Simulation summary

Calculations on F substituting for N in La3ZnN (space group R-3c) (1 in 6) with PBEsol yield a N(E) within ~0.4 eV of EF of 0.751 states/eV per atom.
With HSE06, we obtain for a neutral vacant N site (Vac_N) (site 1 of 2) in Hf2TiMo3N6 (space group #1) (simulation box of 36 atoms) a N(E) within ~0.4 eV of EF of 0.245 states/eV per atom.
Calculations on InGaNAs (space group #25) with vdW-DF-cx yield a N(E) within ~0.4 eV of EF of 0.173 states/eV per atom.
Calculations on GeSi3C3Sn (space group #1) with r²SCAN yield a N(E) within ~0.4 eV of EF of 0.118 states/eV per atom.
Calculations on Hf2CoSn (space group #11) with mBEEF yield a N(E) within ~0.4 eV of EF of 0.753 states/eV per atom.
With HISS, we obtain for A15 V3Co (remark: doubtful: the average over energy may be far from the value at the Fermi level itself, and can even change the other way) a N(E) within ~0.4 eV of EF of 0.469 states/eV per atom.
With r²SCAN, we obtain for a neutral Ru-on-Co antisite defect (Ru_Co) in Ti3TaRu3Co (space group #99) (simulation box of 32 atoms) a N(E) within ~0.4 eV of EF of 0.377 states/eV per atom, a spin polarization near the Fermi level of 22.66 %, a net spin magnetisation per cell of 5.595 μB and a largest atomic spin magnetic moment of 1.684 μB.
With r2SCAN+SOC, we obtain for PtGaAl4 (space group #70) (remark: doubtful) a N(E) within ~0.4 eV of EF of 0.226 states/eV per atom.
Calculations on Hf3S3Se2Te (space group #156) with HSE06+D3(BJ) (remark: doubtful) yield a N(E) within ~0.4 eV of EF of 0.116 states/eV per atom.
With vdW-DF2, we obtain for V7Al (space group #166) a N(E) within ~0.4 eV of EF of 1.360 states/eV per atom.
With PBEsol, we obtain for a Pt-on-Au substitution (Pt_Au) (next to 3 Bi, 2 In and 3 Sn) in Au5In5Sn2Bi3 (space group #160) (x_Pt = 6.67%) a N(E) within ~0.4 eV of EF of 0.415 states/eV per atom.
Calculations on a Ti-on-Nb substitution (Ti_Nb) in beta-Nb2C (1/18 substitution) with r2SCAN+rVV10 yield a N(E) within ~0.4 eV of EF of 0.485 states/eV per atom.
With r²SCAN, we obtain for a neutral N self-interstitial (N_i) in Hf2ZrCr2N5 (space group #166) (simulation box of 40 atoms) a N(E) within ~0.4 eV of EF of 0.228 states/eV per atom, a spin polarization near the Fermi level of -11.59 %, a net spin magnetisation per cell of 21.6 μB and a largest atomic spin magnetic moment of 2.513 μB.
With r2SCAN+rVV10, we obtain for U2Co2In (space group P4/mbm) a N(E) within ~0.4 eV of EF of 1.829 states/eV per atom.
With PBEsol, we obtain for a neutral Cu vacancy (next to 3 Ag and 9 Cu) in CoAgCu3 (space group R3m) (35-atom cell) a N(E) within ~0.4 eV of EF of 0.622 states/eV per atom, a spin polarization near the Fermi level of -50.02 %, a net spin magnetisation per cell of 10.58 μB and a largest atomic spin magnetic moment of 1.629 μB.
Calculations on BaMg6Ag4 (space group #187) with HSE06 yield a N(E) within ~0.4 eV of EF of 0.479 states/eV per atom.
Calculations on Hf5Ti2C3N4 (space group R3m) with rev-vdW-DF2 yield a N(E) within ~0.4 eV of EF of 0.280 states/eV per atom.
Calculations on a neutral Sc-on-Zn antisite defect (Sc_Zn) in ScHfZn2 (space group #123) (simulation box of 32 atoms) with HSE06 yield a N(E) within ~0.4 eV of EF of 0.578 states/eV per atom.
Calculations on a neutral Sn vacancy (site 1 of 3) in Sn5TeSe5 (space group P-1) (33-atom cell) with HSE06 yield a N(E) within ~0.4 eV of EF of 0.361 states/eV per atom.
Calculations on a Ca-on-Rh substitution (Ca_Rh) in WRh3 (space group #194) (1/18 substitution) with r²SCAN yield a N(E) within ~0.4 eV of EF of 0.685 states/eV per atom.
Calculations on a Lu-on-Mo substitution (Lu_Mo) in MoP2 (space group #36) (1/12 substitution) with PBEsol yield a N(E) within ~0.4 eV of EF of 0.238 states/eV per atom.
Calculations on a Co-on-Ni substitution (Co_Ni) (site 5 of 5) in MnFeNi6 (space group #123) (x_Co = 8.33%) with HSE06 yield a N(E) within ~0.4 eV of EF of 0.229 states/eV per atom, a spin polarization near the Fermi level of -9.37 %, a net spin magnetisation per cell of 24.5 μB and a largest atomic spin magnetic moment of 3.949 μB.
With vdW-DF-cx, we obtain for a neutral Au self-interstitial (Au_i) in La3Au3Zn8 (space group #2) (simulation box of 28 atoms) a N(E) within ~0.4 eV of EF of 0.497 states/eV per atom.
Calculations on a neutral vacant Cu site (Vac_Cu) (site 1 of 3) in CoNiCu3Al5 (space group #99) (simulation box of 40 atoms) with r2SCAN+rVV10 yield a N(E) within ~0.4 eV of EF of 0.217 states/eV per atom, a spin polarization near the Fermi level of 8.94 %, a net spin magnetisation per cell of 2.406 μB and a largest atomic spin magnetic moment of 0.832 μB.
Calculations on a Ta-on-W substitution (Ta_W) in ZrW4O12 (space group #139) (1/8 substitution) with r²SCAN yield a N(E) within ~0.4 eV of EF of 0.255 states/eV per atom.
With r²SCAN, we obtain for NbMo2Se6 (space group #8) a N(E) within ~0.4 eV of EF of 0.379 states/eV per atom.
Calculations on Fe substituting for Ni (next to 3 Al, 1 Cu, 4 Hf and 3 Ni) in Hf2Ni3CuAl2 (space group P3m1) (8.33% Fe) with vdW-DF2 yield a N(E) within ~0.4 eV of EF of 0.622 states/eV per atom.
With rev-vdW-DF2, we obtain for Hf3TaSe8 (space group #164) a N(E) within ~0.4 eV of EF of 0.249 states/eV per atom.
Calculations on a neutral vacant Cu site (Vac_Cu) (7-fold site) in YCu3Ga2 (space group #194) (simulation box of 36 atoms) with HSE06 yield a N(E) within ~0.4 eV of EF of 0.366 states/eV per atom.
Calculations on CrCoB (space group #69) with PBEsol yield a N(E) within ~0.4 eV of EF of 0.942 states/eV per atom, a spin polarization near the Fermi level of -5.26 % and a largest atomic spin magnetic moment of 0.697 μB.
Calculations on TaNb2W2Si10 (space group #69) with PBEsol yield a N(E) within ~0.4 eV of EF of 0.240 states/eV per atom.
With r2SCAN+SOC, we obtain for a neutral Ti-on-Ru antisite defect (Ti_Ru) (site 2 of 3) in Ti3Ta2NbRu6 (space group #107) (simulation box of 24 atoms) a N(E) within ~0.4 eV of EF of 0.623 states/eV per atom.